Calculated properties

V7Mn (space group I4/mmm) by DFT-HSE06 => lowest optical phonon at the zone centre (negative if imaginary) 110.6 cm⁻¹
Co₂PtCu (space group Pmmm) by EAM (force field) => lowest optical phonon at the zone centre (negative if imaginary) 87.39 cm⁻¹
GdBi₂O₄Cl (space group P4/mmm) by DFT-HSE06 => lowest optical phonon at the zone centre (negative if imaginary) 55.96 cm⁻¹
Mn2CoPd (space group P4/mmm) by PET-OMat-S (machine-learned potential) => lowest optical phonon at the zone centre (negative if imaginary) 118.5 cm⁻¹